Simulation summary

According to PET-OMat-S (machine-learned potential), TiPtSi (F-43m, #216) has a bulk modulus of 163 GPa.
According to r2SCAN, diamond cubic Si (Fd-3m) has a bulk modulus of 97 GPa. Experiment gives Si (Fd-3m) a bulk modulus of 100 GPa (single crystal, 298 K, from single-crystal elastic constants).
According to PBE, HgMg2SeTe2 (I-4m2) has a bulk modulus of 37 GPa.
At the PBE+D3(BJ) level, In4TeSe2S (P3m1) shows a bulk modulus of 27 GPa.
At the PET-OMat-S (machine-learned potential) level, KGdIr2S6 (P4/mmm) shows a bulk modulus of 97 GPa.
At the SevenNet-l3i5 (machine-learned potential) level, MgCdZnO3 (P-3m1, #164) (P-3m1 chemical order, 33% hetero-pairs) shows a bulk modulus of 149 GPa.
At the PET-OMat-S (machine-learned potential) level, HfZrCN (P4/mmm, #123) shows a bulk modulus of 238 GPa.
According to PBE, cubic SrNbO3 has a bulk modulus of 174 GPa.